Computed values

Task: estimate the DFT-PBEsol result for a cobalt-on-tungsten substitution in CaWO4 [C2/c, No. 15] (on 1 of 4 sublattice sites) (remark: doubtful).
Answer: calculated maximum bandgap in the neighbourhood of the Fermi energy 1.942 eV

Q: What does hybrid DFT (HSE06) give for CsCaP [P4/nmm, No. 129]?
A: The calculated maximum bandgap in the neighbourhood of the Fermi energy is 2.388 eV and the calculated energy gap between occupied and unoccupied states is 2.388 eV.

Task: estimate the DD-r2SCANH result for a selenium-on-sulfur substitution (site 1 of 2) in In3Ga3S2Te4 [Cm, No. 8] (on 1 of 6 sublattice sites).
Answer: calculated maximum bandgap in the neighbourhood of the Fermi energy 1.977 eV and calculated energy gap between occupied and unoccupied states 1.977 eV

Q: What does r2SCANh+SOC give for Ga substituting for In (site 1 of 2) in HgIn2Se2Te2 [C2] (1 in 10)?
A: The calculated maximum bandgap in the neighbourhood of the Fermi energy is 1.239 eV and the calculated energy gap between occupied and unoccupied states is 1.239 eV.